RPBE run on H at the Σ5 (001) twist grain boundary in fcc Ir, one solute atom per 0.74 nm² (remark: the same calculation in r2SCAN missed its lab check) finished: ΔE_seg for the lowest-energy segregation site, bulk Ir interstitial reference (negative = attractive) = -0.63 eV
r²SCAN run on H at the coincidence interface of Ir(111) with TiN(001), one solute atom per 1.02 nm², matched at 16:11 surface cells, rotated by 4.3°, TiN strained by 3.6% and 0.3% (remark: not checked against measurements; an idealized interface, with no sites tried inside the TiN) finished: ΔE_seg for the lowest-energy segregation site, bulk Ir interstitial reference (negative = attractive) = -0.80 eV
RPBE run on interfacial H in the Ir(111)/Ta-TaN(0001) coincidence interface (Ta-terminated TaN, WC structure type), 1.02 nm² of interface per solute atom, surface cell ratio 16:13, relative rotation 13.9°, residual TaN strain 2.7% / 2.7% (remark: not checked against measurements; an idealized interface, with no sites tried inside the TaN) finished: ΔE_seg for the lowest-energy segregation site, bulk Ir interstitial reference (negative = attractive) = -1.16 eV
r²SCAN run on N segregated to the coincidence interface between Ir(111) and Ti(0001), one solute atom per 1.02 nm², with Ti strained 2.7% and 2.7% to fit a 16:13 surface-cell match at 13.9° rotation (remark: not checked against measurements; an idealized interface, with no sites tried inside the Ti; the interface's composition is only metastable; a lower structure may exist) finished: ΔE_seg for the lowest-energy segregation site, bulk Ir interstitial reference (negative = attractive) = -5.04 eV
r²SCAN run on B at the coincidence interface between Ir(111) and bcc Ta(110), one solute atom per 0.77 nm², with Ta strained 0.8% and -1.3% to fit a 6:5 surface-cell match at 19.5° rotation (remark: not checked against measurements; an idealized interface, with no sites tried inside the Ta) finished: ΔE_seg for the lowest-energy segregation site, bulk Ir interstitial reference (negative = attractive) = -0.62 eV
GGA-PBEsol run on N at the coincidence interface of Ir(111) with N-terminated wurtzite AlN(000-1), 0.77 nm² of interface per solute atom, surface cell ratio 4:3, relative rotation 30°, residual AlN strain 1% / 1% (remark: not checked against measurements; an idealized interface, with no sites tried inside the AlN) finished: ΔE_seg for the lowest-energy segregation site, bulk Ir interstitial reference (negative = attractive) = -1.90 eV